zinc-blende Si0.5Ge0.5 in F-43m, Sn_Ge-F_i pair, ordered alloy, charge state -1, C_3v symmetry
functional: RPBE at r2SCAN's lattice
remark: may depend on the cell's size and k-points
d(F–Si) at the defect: 1.885 Å

α-quartz silica, F_O-Sn_Si pair, q = 0, point group C1
functional: DFT (r2SCAN)
d(F–Si) at the defect: 1.578 Å
net spin magnetic moment: 1 Bohr magnetons